compound; symmetry; system; method; remark; result
CsAuF6(10-10) surface; R-3; F-terminated, with half a layer of F and F beneath; DFT-r2SCAN; -; tensile surface stress averaged over directions 0.1 N/m
Mg5SeS4; I4/mmm; Se(i) center; r²SCAN with HSE06 band edges; -; "transition level above valence band (+2/+1) 0.42 eV; transition level below conduction band (+2/+1) 3.10 eV; transition level above valence band (+1/0) 0.99 eV; transition level below conduction band (+1/0) 2.52 eV"
BaCuSeF; P4/nmm; Pm(Cu) center; r²SCAN with HSE06 band edges; -; emission width at 300 K (hole capture at charge +1) 0.33 eV
Ca2NiPtO6; C2/m; -; r²SCAN+U; -; net magnetic moment 0.0 μB/atom
BaMg2InGa(0 0 1) surface; I4mm; In-terminated, with 2 Mg beneath; DFT-r2SCAN; -; work function 4.2 eV
NdB3O6; C2/c; Va(O) center, 8f site at (0.11, 0.11, 0.71), most favorable growth conditions for the defect; r²SCAN with HSE06 band edges; -; "formation energy with Fermi level at valence band top (charge +2) -5.58 eV; formation energy with Fermi level at valence band top (charge +1) -1.17 eV; formation energy with Fermi level at valence band top (charge 0) 1.92 eV; formation energy with Fermi level at valence band top (charge -1) 8.04 eV; formation energy with Fermi level at valence band top (charge -2) 14.31 eV"
Y5Sn3; P63/mcm; Mn as a dilute alloying solute; DFT-r2SCAN; it replaces Sn; "heat of solution at saturation 0.54 eV; change of volume -1.5 Å³ per solute atom; solute moment 4.0 μB"
BiCuPdS3(0 0 1) surface; P212121; Cu-terminated, with 2 S beneath; DFT-r2SCAN; -; outer atoms move out from slab middle (Cu) -0.56 Å